Simulation summary

compound, symmetry, system, theory, remark, result
Al, Fm-3m, "cleavage through a sheet of interstitial H in the (111) plane, 4.84 H per nm² or 1 per 3 primitive cells of the plane, neutral cell, cut between atomic planes 2.30 Å apart, with H on the relaxed surface after cleaving", r2SCAN, -, electron work function (of the face with H) 3.95 eV
zinc-blende InAs, F-43m, "interstitial Li, charge +1", r2SCAN, -, Li–As distance to the 4 nearest As neighbors 2.65 Å; Li–In distance to the 6 nearest In neighbors 3.14 Å
"F-transfer step from adsorbed SiHF to the Ir(211) surface, SiHF* → SiH* + F*", -, -, harmonic transition-state theory on RPBE//rev-vdW-DF2, -, "log10 of the rate constant of the forward reaction in s⁻¹ at 200 °C 0.0; log10 of the rate constant of the forward reaction in s⁻¹ at 300 °C 2.2; log10 of the rate constant of the forward reaction in s⁻¹ at 400 °C 3.8; log10 of the reverse rate constant in s⁻¹ at 300 °C, per site at unit coverages 3.2"
"H-transfer step from adsorbed OOH to the W(110) surface, OOH* → O2* + H*", -, -, optB88-vdW//rev-vdW-DF2, not checked against measurements, "reaction energy relative to isolated adsorbed species, without coadsorbate interactions 0.25 eV"
diamond-cubic germanium, "Fd-3m, no. 227", "Zn_i, optimal growth conditions for doping, Zn at 0 eV on a chemical-potential scale where the pure element is 0", r2SCAN with HSE06 band edges, an unsure finite-size correction; a lower state may be missing; the defect may not keep this charge in a larger cell; not checked against measurements, charge-state -1 formation energy (EF at the VB maximum) 4.05 eV
hydroxylated (101) surface of α-cristobalite SiO2 with 4.9 single silanol groups nm⁻², -, "etch step (*O)2(*S)SiF + HCl(g) → (*O)(*S)SiClF + *OH (HCl breaking the Si-O back bond; S in place of one of the site's O neighbours), 1.63 nm² supercell", RPBE//r2SCAN+rVV10, r2SCAN+rVV10 missed its lab check on barriers, "intrinsic barrier from the adsorbed state 1.53 eV; energy of the transition state relative to the isolated reactants 1.49 eV; reverse activation barrier, Ea,rev 0.33 eV"
gas-phase reaction RuHF4 → RuF3 + HF, -, -, CCSD(T)//PBE0-D3(BJ), not checked against measurements; a lower saddle may have been missed, Δ‡H at 298 K (one step) 62.5 kJ mol⁻¹
gas-phase reaction Si(OtBu)4 + H2O → Si(OH)(OtBu)3 + tBuOH, -, -, transition-state theory on ωB97M(2)//PBE0-D3(BJ), not checked against measurements; the barrier from the reactants' complex may be much higher, decadic logarithm of the rate per molecule (s⁻¹) at T = 200 °C with 100 Pa of the co-reactant -12.6; decadic logarithm of the rate per molecule (s⁻¹) at T = 300 °C with 100 Pa of the co-reactant -10.0; decadic logarithm of the rate per molecule (s⁻¹) at T = 400 °C with 100 Pa of the co-reactant -8.1
gas-phase dissociative electron attachment e⁻ + CuCl(C2Me2) → Cu(C2Me2)⁻ (as loosely held pieces) + Cl, -, C2Me2: 2-butyne, PBE0-D3(BJ)//ωB97X-D3(BJ), not checked against measurements, 0 K thermochemical threshold energy 4.18 eV
EtOH adsorbed on amorphous Al2O3 with 7.2 OH per nm², -, "undissociated, 0.90 molecules/nm²", rev-vdW-DF2//r2SCAN+rVV10, "not checked against measurements; one small patch, and a learned potential made the glass; the surface is metastable, as it has a lower form", ΔE_ads (negative means binding) -1.03 eV
cyclo[C(CHCH3)CHCHCHCH]* + O* → cyclo[C(CHCH2)CHCHCHCH]* + OH* on Rh(111), -, -, optB88-vdW//rev-vdW-DF2, not checked against measurements, "reaction energy relative to isolated adsorbed species, without coadsorbate interactions 0.21 eV"
"hydroxylated monoclinic ZrO2(-111), with 4.5 bridging OH per nm²", -, "reaction [C2H3O2]* + Ru(tmm)(CO)3 → [C2H3O2]Ru(tmm)(CO)2* + CO (Ru(tmm)(CO)3 = tricarbonyl(trimethylenemethane)ruthenium) at a full inhibitor layer of acetic acid (bound by AcOH + OH* → C2H3O2* + H2O; 4.5 per nm²), 1.33 nm² cell, gas at 10 Pa", transition-state theory on ωB97M-V//r2SCAN+rVV10, not checked against measurements; with estimated vibrations, "lg(r_net / s⁻¹) per site, competing pathways excluded, T = 150 °C -14.2; lg(r_net / s⁻¹) per site, competing pathways excluded, T = 250 °C -11.6; lg(r_net / s⁻¹) per site, competing pathways excluded, T = 350 °C -9.9"